DFT results

* RuY8 (#189), neutral Y vacancy (V_Y) (14-fold site), supercell of 27 atoms: DFT (r2SCAN) mean density of states in a window of roughly ±0.4 eV centred on EF 1.223 states/eV per atom
* OY4 (#221), neutral Y vacancy (V_Y) (14-fold site), supercell of 35 atoms: DFT-PBEsol mean density of states in a window of roughly ±0.4 eV centred on EF 1.117 states/eV per atom
* C3MoSi2 (#186), N atom occupying a C lattice site (N_C) (next to 3 Mo and 1 Si), on 1 of 24 sublattice sites: DFT-PBEsol mean density of states in a window of roughly ±0.4 eV centred on EF 0.331 states/eV per atom
* CaTi2O4 (Cmcm), P substituting for O (next to 2 Ca and 3 Ti), 1 in 24: DFT-PBEsol mean density of states in a window of roughly ±0.4 eV centred on EF 0.421 states/eV per atom
* ordered TiPdAuIn0.5Al0.5 (#115), neutral antisite Au on the Ti sublattice (Au_Ti) (8-fold site), supercell of 32 atoms: vdW-DF3-opt1 (remark: doubtful: the average over energy may be far from the value at the Fermi level itself, and can even change the other way) mean density of states in a window of roughly ±0.4 eV centred on EF 0.599 states/eV per atom
* Al3Ru2 (#139): mBEEF mean density of states in a window of roughly ±0.4 eV centred on EF 0.278 states/eV per atom
* Zr3Co2In3 (P31m), neutral N interstitial, 24-atom cell: HSE12s mean density of states in a window of roughly ±0.4 eV centred on EF 0.278 states/eV per atom
* Ga2SrYZn2 (#12), Ta atom occupying a Sr lattice site (Ta_Sr), on 1 of 4 sublattice sites: r²SCAN+SOC mean density of states in a window of roughly ±0.4 eV centred on EF 0.316 states/eV per atom
* ScBiRu2O6 (R3): DFT-PBEsol (remark: doubtful: it relaxed to a cell whose proportions differ from the given one's by over 8%) mean density of states in a window of roughly ±0.4 eV centred on EF 0.656 states/eV per atom
* Mn7Zr6 (#166): HISS mean density of states in a window of roughly ±0.4 eV centred on EF 0.530 states/eV per atom
* Pd2Si (P31m), Al substituting for Pd (4-fold site), 1 in 18: hybrid DFT (HSE06) mean density of states in a window of roughly ±0.4 eV centred on EF 0.158 states/eV per atom
* CHf4N4Ti (#87): DFT-PBEsol mean density of states in a window of roughly ±0.4 eV centred on EF 0.322 states/eV per atom
* CaHfIr (P4/nmm), Ti substituting for Hf, 1 in 8: hybrid DFT (HSE06) mean density of states in a window of roughly ±0.4 eV centred on EF 0.752 states/eV per atom
* PtCoO2 (R-3m): DFT (LDA) mean density of states in a window of roughly ±0.4 eV centred on EF 0.326 states/eV per atom
* B3V (#166): mBEEF mean density of states in a window of roughly ±0.4 eV centred on EF 0.197 states/eV per atom
* AsHf4Ir (#124): hybrid DFT (HSE06) mean density of states in a window of roughly ±0.4 eV centred on EF 0.656 states/eV per atom